DFT results

AlN(0001) surface with hydrogen adatoms, reaction GaH(g) + H* → GaH2* (insertion in a surface bond) at a surface Al atom, θ(H) = 3/4, in-plane cell area 1.00 nm² | transition-state theory on ωB97M-V//r2SCAN+rVV10 (remark: not checked against measurements) | log10 of the rate constant in s⁻¹ from the adsorbed state at 1100 °C 8.1 | log10 of the rate constant in s⁻¹ from the adsorbed state at 1350 °C 8.9 | log10 of the rate constant in s⁻¹ from the adsorbed state at 1600 °C 9.5
a-SiO2 with 4.1 surface OH sites per nm², band of the Si-O stretch of OH bonded to Hf and Si (mixed with the motion of the slab's own bonds; one mode per cell) at the reacting site before the step O-H* + (O)2HfCl2* → (O)3HfCl* + HCl (earlier: HfCl4 binds at O-H and loses Cl as HCl, then the grafted group loses Cl as HCl to another O-H), in-plane cell area of 1.5 nm² | rev-vdW-DF2 (remark: such values missed their lab check in r2SCAN+rVV10; one small patch, and a learned potential made the glass) | vibrational frequency in the harmonic approximation 780 cm^-1
a-In-Ga-O (cation ratio In:Ga = 2:1), H atom (neighbours In at 1.88 Å (which has 5 O), In at 1.93 Å (5 O); nearest O at 2.80 and 2.83 Å) at an O vacancy holding one H (charge 0; as H on metal; the missing O was bonded to 2 In and 1 Ga; nearest metals In at 1.9 Å, In at 2.0 Å, Ga at 2.7 Å, In at 3.4 Å and In at 3.6 Å) | HSE06 on r2SCAN geometries (remark: a learned potential made the glass; it may ionize in a larger cell; this form is never the stable one in HSE06) | Ns↑ − Ns↓ in the atom's PAW sphere 0.005 electrons
the aqueous cleavage of the Si-O bond of Si(OH)3-OGe(OH)3 (a cluster model of SiGe's oxide) by HF with H3O⁺, 3 further explicit waters, etchant at 1 mol/L, its parts already together, associative path | ωB97M-V/SMD//B3LYP-D4 (remark: this method missed its lab check; in ωB97M-V/SMD it lies below a neighboring minimum, so is no barrier from that side) | Gibbs free energy change from the isolated reactants to the second transition state (hydrogen transfer) at 25 °C 24.7 kJ mol⁻¹
SiCl3OCH(CH3)2* dissociation to CH3CH(CH3)O* and SiCl3* on the silicon-terminated (021) surface of C49-phase TiSi2 (a < c < b setting) | rev-vdW-DF2 (remark: this method missed its lab check; a lower path, on which other bonds change too, may exist) | activation barrier relative to the adsorbed reactant 1.35 eV | ETS − E(gas-phase reactant) 0.80 eV
hydroxylated α-Al2O3(0001), with 15.3 bridging OH per nm², after replacing 10.2 OH per nm² by Cl, removal of one surface atom as AlCl3(g), 1.37 nm² cell | r2SCAN+rVV10 (remark: not checked against measurements; a rebuilt layer, which a real surface needn't reach; an upper bound) | energy cost of removal at the easiest site found, with any ligands abstracted from the surface 1.40 eV
free-standing (100) slab of polar orthorhombic (Pca21) ZrO2 with 4 cation layers, polar c axis, bare surfaces | HSE06 on r2SCAN+rVV10 geometries (remark: not checked against measurements) | ΔE_bulk of the parent phase relative to the m-phase (P21/c) 62.7 meV per cation
a-In–Ga–Zn–O with cation ratio In:Ga:Zn = 4:1:1, In atom (with a share of the trapped electrons; neighbours O at 2.07, 2.10, 2.30 and 2.43 Å; nearest metal Ga at 2.80 Å; 1.67 Å from the defect) at an O vacancy (charge 0; the missing O was bonded to 1 In, 1 Ga and 2 Zn; nearest metals Ga at 1.6 Å, In at 1.7 Å, Zn at 2.4 Å, Zn at 2.5 Å and Zn at 3.5 Å) | r2SCAN (remark: such values missed their lab check, which had only other elements; a learned potential made the glass) | C_Q (e²qQ/h) of ¹¹⁵In 277 MHz | electric-field-gradient (EFG) asymmetry η 0.39
reaction Al(C2H5)(dmap)* → Al(C2H5)* + dmap* on Al-terminated θ-CuAl2(001), dmap: 1-dimethylamino-2-propoxide | RPBE//rev-vdW-DF2 (remark: DFT didn't follow the whole path) | activation barrier relative to the adsorbed reactant 1.05 eV
InGaZnO4 (space group P2/m), Os on Ga's site, Ga and Zn ordered in rows, charge +2, spin 1/2, about Cs symmetry, nucleus: Ga with 4 O at 1.87 to 1.93 Å, 3.19 Å from the atom with the most spin | r2SCAN on HSE06 geometries | CQ(⁶⁹Ga) 11.1 MHz | N↑ − N↓ in the atom's Voronoi cell -0.001 electrons
bare GaAs(110), surface As atom (bonded to 3 Ga, and to Hf of the adsorbate; 0.2 Å below the adsorbate-free surface's top heavy atom; one of 2 alike) beside intact adsorbed HfCl4, coverage 0.74 per nm² | PBEsol ΔSCF on r2SCAN+rVV10 geometries (remark: its lab check passed, but had no case like this) | As 3d5/2 relative binding energy (substrate line set to zero) -0.10 eV
dissociation of adsorbed BHOC(CH3)(CHC(CH3)(O)) into acac* and BH* on Ni(111), acac: acetylacetonate | optB88-vdW//rev-vdW-DF2 (remark: the same calculation in rev-vdW-DF2 missed its lab check) | activation barrier relative to the adsorbed reactant 1.19 eV